{"formula": "gaseous SnF(NH2)3", "case": "name: triamidofluorotin", "xc": "G0W0@ωB97X-D3(BJ)//ωB97X-D3(BJ)", "vertical ionization energy from occupied level 1 (counted from the HOMO, degenerate levels as one) [eV]": 10.4}
{"formula": "gaseous TiCl3(NEtMe)", "case": "name: trichloro(ethylmethylamido)titanium", "xc": "G0W0@ωB97X-D3(BJ)//ωB97X-D3(BJ)", "remark": "not checked against measurements", "vertical ionization energy from occupied level 1 (counted from the HOMO, degenerate levels as one) [eV]": 9.7, "vertical ionization energy from occupied level 2 (counted from the HOMO, degenerate levels as one) [eV]": 11.2, "vertical ionization energy from occupied level 3 (counted from the HOMO, degenerate levels as one) [eV]": 11.6, "vertical ionization energy from occupied level 4 (counted from the HOMO, degenerate levels as one) [eV]": 12.1, "vertical ionization energy from occupied level 5 (counted from the HOMO, degenerate levels as one) [eV]": 12.4, "vertical ionization energy from occupied level 6 (counted from the HOMO, degenerate levels as one) [eV]": 12.7}
{"formula": "gaseous GeMe3(OPh)", "case": "name: trimethyl(phenoxy)germane", "xc": "G0W0@ωB97X-D3(BJ)//ωB97X-D3(BJ)", "vertical ionization energy from occupied level 1 (counted from the HOMO, degenerate levels as one) [eV]": 8.3, "vertical ionization energy from occupied level 2 (counted from the HOMO, degenerate levels as one) [eV]": 9.1, "vertical ionization energy from occupied level 3 (counted from the HOMO, degenerate levels as one) [eV]": 10.0, "vertical ionization energy from occupied level 4 (counted from the HOMO, degenerate levels as one) [eV]": 10.8, "vertical ionization energy from occupied level 5 (counted from the HOMO, degenerate levels as one) [eV]": 11.3, "vertical ionization energy from occupied level 6 (counted from the HOMO, degenerate levels as one) [eV]": 11.7}